Computed values

Task: estimate the DFT-r2SCAN result for the Ni5Ge (100) surface (space group Cmmm, No. 65) (10.6 Å thick film).
Answer: γ_surf 2.2 J m⁻²

Task: estimate the r²SCAN+SOC result for the (10-10) surface of Zr6ZnSb2 (space group P-62m) (6.6 Å film) (remark: doubtful: it includes the strain energy of another functional's geometry).
Answer: γ_surf 1.7 J m⁻²

Q: What does PET-OMat-S (machine-learned potential) give for the Cd3Hg2S2Te3 (010) surface (space group Cm, No. 8) (6.6 Å thick film)?
A: The γ_surf is 0.2 J m⁻².

Task: estimate the MS1 result for the CaNiAgGe (101) surface (space group P4/nmm, No. 129) (11.0 Å thick film) (remark: doubtful: it includes the strain energy of another functional's geometry).
Answer: γ_surf 0.6 J m⁻²

Task: estimate the DFT-r2SCAN result for the MgIr4 (110) surface (space group I4/m, No. 87) (8.6 Å thick film).
Answer: γ_surf 3.2 J m⁻²

Task: estimate the vdW-DF-cx result for the (110) surface of Pt3Ag7 (space group Pmm2) (6.9 Å film) (remark: doubtful: it includes the strain energy of another functional's geometry).
Answer: γ_surf 1.5 J m⁻²

Q: What does SevenNet-0 (machine-learned potential) give for the (100) surface of SrNbNO2 (space group I4cm) (11.1 Å film)?
A: The γ_surf is 0.9 J m⁻².

Task: estimate the SevenNet-l3i5 (machine-learned potential) result for the Fe5Ni6Ge (001) surface (space group Immm, No. 71) (5.2 Å thick film).
Answer: γ_surf 2.5 J m⁻²

Task: estimate the DFT (LDA) result for the Mn4GeS8 (001) surface (space group F-43m, No. 216) (9.3 Å thick film) (remark: doubtful: it includes the strain energy of another functional's geometry).
Answer: γ_surf 0.5 J m⁻²

Q: What does DFT-PBEsol give for the Ga3N2P (10-10) surface (space group P31m, No. 157) (15.3 Å thick film)?
A: The γ_surf is 0.6 J m⁻².

Q: What does PET-OMat-S (machine-learned potential) give for the FeCo3 (100) surface (space group I4/mmm, No. 139) (5.2 Å thick film)?
A: The γ_surf is 2.6 J m⁻².

Q: What does DFT-PBEsol give for the Y5PtAu4 (110) surface (space group P4/mmm, No. 123) (5.0 Å thick film)?
A: The γ_surf is 1.1 J m⁻².

Task: estimate the BEEF-vdW result for the SrNiGe2 (11-20) surface (space group R-3m, No. 166) (4.0 Å thick film) (remark: doubtful: it includes the strain energy of another functional's geometry).
Answer: γ_surf 0.8 J m⁻²

Task: estimate the HISS result for the (001) surface of Ti2TaGe6 (space group C222) (6.7 Å film) (remark: doubtful: it includes the strain energy of another functional's geometry).
Answer: γ_surf 1.9 J m⁻²

Task: estimate the DFT-PBEsol result for the Mg2RhAu (110) surface (space group P4/mmm, No. 123) (11.4 Å thick film).
Answer: γ_surf 1.3 J m⁻²

Task: estimate the DFT-PBEsol result for the Au5Ag4Ge (101) surface (space group P4/mmm, No. 123) (11.4 Å thick film).
Answer: γ_surf 1.1 J m⁻²

Task: estimate the PET-OMat-S (machine-learned potential) result for the (110) surface of BaY2Ag3 (space group P4/mmm) (7.9 Å film).
Answer: γ_surf 0.6 J m⁻²

Q: What does BLYP give for the SrSn2Te3 (100) surface (space group Immm, No. 71) (9.1 Å thick film) (remark: doubtful: it includes the strain energy of another functional's geometry)?
A: The γ_surf is 0.1 J m⁻².

Task: estimate the HISS result for the (10-10) surface of Ti6AuAs2 (space group P-62m) (18.2 Å film) (remark: doubtful: it includes the strain energy of another functional's geometry).
Answer: γ_surf 2.2 J m⁻²

Task: estimate the HSE12s result for the Hf2RuAu6 (001) surface (space group C2/m, No. 12) (12.4 Å thick film) (remark: doubtful: it includes the strain energy of another functional's geometry).
Answer: γ_surf 1.4 J m⁻²

Task: estimate the DFT-PBEsol result for the Ta2W3Mo4 (11-20) surface (space group P-3m1, No. 164) (4.5 Å thick film).
Answer: γ_surf 3.2 J m⁻²

Task: estimate the SevenNet-l3i5 (machine-learned potential) result for the ordered Ga0.5Al0.5Cl2 (001) surface (space group P2_1/c, No. 14) (9.4 Å thick film).
Answer: γ_surf 0.0 J m⁻²

Task: estimate the PBEsol+D3 result for the (100) surface of KInTe2 (space group I4/mcm) (4.3 Å film) (remark: doubtful: it includes the strain energy of another functional's geometry).
Answer: γ_surf 0.4 J m⁻²

Q: What does DFT-PBEsol give for the Sr2Ti2AsSbOF2 (100) surface (space group I4mm, No. 107) (8.1 Å thick film)?
A: The γ_surf is 1.0 J m⁻².

Task: estimate the PET-MAD-S 1.6 (machine-learned potential) result for the (010) surface of La2IrPd (space group Amm2) (7.9 Å film).
Answer: γ_surf 1.1 J m⁻²

Task: estimate the N12-SX result for the AgInTe2 (010) surface (space group Pna2_1, No. 33) (13.6 Å thick film) (remark: doubtful: it includes the strain energy of another functional's geometry).
Answer: γ_surf 0.2 J m⁻²

Q: What does PET-OMat-S (machine-learned potential) give for the (100) surface of LaCoIrGe2 (space group I-4m2) (6.1 Å film)?
A: The γ_surf is 1.4 J m⁻².

Task: estimate the MACE-MPA-0 (machine-learned potential) result for the (101) surface of RhNi2Zn3 (space group P4/mmm) (5.5 Å film).
Answer: γ_surf 1.8 J m⁻²

Task: estimate the DFT-HSE06 result for the NiAgCu4Al2 (11-20) surface (space group R3m, No. 160) (6.2 Å thick film) (remark: doubtful: it includes the strain energy of another functional's geometry).
Answer: γ_surf 1.3 J m⁻²

Q: What does GAM give for the CdZn2Te3 (100) surface (space group Cmc2_1, No. 36) (13.1 Å thick film) (remark: doubtful: it includes the strain energy of another functional's geometry)?
A: The γ_surf is 0.1 J m⁻².

Q: What does DFT (LDA) give for the (100) surface of Ba2CuO3 (space group Immm) (9.4 Å film) (remark: doubtful: it includes the strain energy of another functional's geometry)?
A: The γ_surf is 1.4 J m⁻².

Q: What does SevenNet-0 (machine-learned potential) give for the (001) surface of ZrP2O7 (space group Pnnm) (10.9 Å film)?
A: The γ_surf is 1.0 J m⁻².